compound  functional  result
3C-C (thickness 20 µm, doping 2e15 cm⁻³)  Quantum ESPRESSO (PBE)  breakdown voltage 3590 V; electric field for an electron ionisation coefficient of 10⁴ cm⁻¹ 5.72 MV/cm; impact ionization (II) threshold for holes 6.30 eV
(GeSi)(Si) (thickness 1.6 um, dopant conc. 2E+15 cm-3)  VASP (mBJ)  breakdown voltage 49.5 V; electron drift velocity at the onset of breakdown 0.811 10⁷ cm/s; electric field for a hole ionisation coefficient of 10⁴ cm⁻¹ 0.367 MV/cm
AlSb (thickness 1 um, dopant conc. 1E+15 cm-3)  VASP (PBE)  breakdown voltage 27.4 V; electron drift velocity at the onset of breakdown 0.610 10⁷ cm/s; electric field for a hole ionisation coefficient of 10⁴ cm⁻¹ 0.304 MV/cm
AlGaAs₂ (thickness 0.5 um, dopant conc. 1E+15 cm-3)  diode avalanche simulation with ionisation coefficients from HSE06-matched PBE bands and PBE phonons  breakdown voltage 21.3 V
0.97 µm thick Ga₃InP₄ layer with a doping concentration of 1 × 10¹⁶ cm⁻³  VASP (PBE)  breakdown voltage 43.4 V; log₁₀ tunnelling current density at breakdown -11.6 A/cm²; electric field for a hole ionisation coefficient of 10⁴ cm⁻¹ 0.428 MV/cm
1.4 µm thick Al₄As₃Sb layer with a doping concentration of 3 × 10¹⁶ cm⁻³  VASP (mBJ)  breakdown voltage 46.0 V; electron ionisation threshold energy 3.15 eV; electron drift velocity at the onset of breakdown 0.595 10⁷ cm/s
10 um 3C-GaN with 2E15/cm3 doping  VASP (PBE)  breakdown voltage 1030 V; log₁₀ tunnelling current density at breakdown -6.22 A/cm²; electron drift velocity at the onset of breakdown 1.30 10⁷ cm/s; impact ionization (II) threshold for holes 2.93 eV
7 µm of 3C-AlN, doped to 1e16 cm⁻³  VASP (PBE)  breakdown voltage 1690 V; critical electric field strength E_cr 3.18 MV/cm; log₁₀ tunnelling current density at breakdown -10.9 A/cm²; electron drift velocity at the onset of breakdown 1.04 10⁷ cm/s
20 µm zinc-blende AlGaN₂ layer doped at 2.5×10¹⁶ cm⁻³  VASP (mBJ)  breakdown voltage 1840 V; critical electric field strength E_cr 4.36 MV/cm; log₁₀ tunnelling current density at breakdown -8.52 A/cm²; electron drift velocity at the onset of breakdown 0.743 10⁷ cm/s
1.25 µm of AlGa3As3P, doped to 1e15 cm⁻³  VASP (PBE)  breakdown voltage 42.2 V; log₁₀ tunnelling current density at breakdown -8.78 A/cm²; electron drift velocity at the onset of breakdown 0.587 10⁷ cm/s; electric field for a hole ionisation coefficient of 10⁴ cm⁻¹ 0.348 MV/cm
GaP (thickness 1.7 um, dopant conc. 1E+15 cm-3)  diode avalanche simulation with ionisation coefficients from HSE06-matched PBE bands and PBE phonons  breakdown voltage 77.3 V
20 µm of 3C-Al3GaN4, doped to 4e15 cm⁻³  VASP (mBJ)  breakdown voltage 6180 V; critical electric field strength E_cr 3.93 MV/cm; log₁₀ tunnelling current density at breakdown -13.4 A/cm²; electron drift velocity at the onset of breakdown 0.842 10⁷ cm/s
0.5 µm of Ga4As3P, doped to 1e15 cm⁻³  VASP (mBJ)  breakdown voltage 22.2 V; electron ionisation threshold energy 3.01 eV; electron drift velocity at the onset of breakdown 0.528 10⁷ cm/s
AlGaAsP (thickness 1.42 um, dopant conc. 1E+15 cm-3)  diode avalanche simulation with ionisation coefficients from HSE06-matched PBE bands and PBE phonons  breakdown voltage 69.2 V
20 µm film of 4H-polytype BP doped to 2 × 10¹⁵ per cm³  Quantum ESPRESSO (PBE)  breakdown voltage 1240 V; critical electric field strength E_cr 0.992 MV/cm; electric field for an electron ionisation coefficient of 10⁴ cm⁻¹ 1.26 MV/cm
Al₂Ga₂As₃P (thickness 0.5 um, dopant conc. 1E+15 cm-3)  VASP (PBE)  breakdown voltage 21.5 V; log₁₀ tunnelling current density at breakdown -12.6 A/cm²; electron drift velocity at the onset of breakdown 0.610 10⁷ cm/s; electric field for a hole ionisation coefficient of 10⁴ cm⁻¹ 0.417 MV/cm
1.45 µm of Al3GaSb4, doped to 1e15 cm⁻³  VASP (PBE)  breakdown voltage 31.1 V; log₁₀ tunnelling current density at breakdown -10.7 A/cm²; electron ionisation threshold energy 2.31 eV; electron drift velocity at the onset of breakdown 0.512 10⁷ cm/s
20 um 3C-BN with 2E15/cm3 doping  VASP (mBJ)  breakdown voltage 7550 V; electric field for an electron ionisation coefficient of 10⁴ cm⁻¹ 7.57 MV/cm; impact ionization (II) threshold for holes 7.50 eV
AlIn₃As₄ (thickness 0.5 um, dopant conc. 1E+15 cm-3)  diode avalanche simulation with ionisation coefficients from HSE06-matched PBE bands and PBE phonons  breakdown voltage 18.8 V
AlAs (thickness 0.7 um, dopant conc. 1E+15 cm-3)  VASP (PBE)  breakdown voltage 30.9 V; electron ionisation threshold energy 2.98 eV; electric field for a hole ionisation coefficient of 10⁴ cm⁻¹ 0.482 MV/cm
20 µm of 2H-SiC, doped to 3e15 cm⁻³  Quantum ESPRESSO (PBE)  breakdown voltage 1940 V; impact ionization (II) threshold for holes 3.59 eV
0.95 µm thick GaInP₂ layer with a doping concentration of 3 × 10¹⁶ cm⁻³  diode avalanche simulation with ionisation coefficients from HSE06-matched PBE bands and PBE phonons  breakdown voltage 48.3 V